DFT results

VPbKO4 (Pnma, orthorhombic); DFT-r2SCAN; net magnetic moment 0.00 μB per atom
SiPS (Cmm2); r2SCAN+rVV10; volume 21.6 Å³ per atom
Al5Mn10Mo2Ti3 (C2/m, monoclinic); DFT-r2SCAN; net magnetic moment 1.19 μB per atom
KHClF (Ima2, orthorhombic); DFT-HSE06; computed least direct gap 6.54 eV